1. Cl_O-doped TiO2 anatase (I41/amd) at 1.56% O-site occupancy (9.1×10^20 cm^-3), periodic array of neutral dopants, at the undoped r2SCAN lattice, site symmetry m, no spin-orbit coupling: LAK on r2SCAN geometries (remark: the same calculation in HSE06 missed its lab check; another form is close in energy, and other methods may prefer it) computed change in the band gap on doping (between the host-like band edges) 0.101 eV
2. InSb (F-43m) with Mg on 6.25% of the In sites (9.0×10²⁰ cm⁻³), periodic array of neutral dopants, at the undoped r2SCAN+rVV10 lattice, no spin-orbit coupling: TASK on r2SCAN geometries (remark: the same calculation in HSE06 missed its lab check) computed change in the band gap on doping (between the host-like band edges) 0.188 eV
3. silicon-doped BP (F-43m) with a dopant concentration of 6.7×10²⁰ atoms/cm³ (1.56% of the phosphorus replaced), periodic array of neutral dopants, at the undoped r2SCAN lattice, no spin-orbit coupling: TASK on r2SCAN geometries (remark: the same calculation in HSE06 missed its lab check) computed change in the band gap on doping (between the host-like band edges) -0.070 eV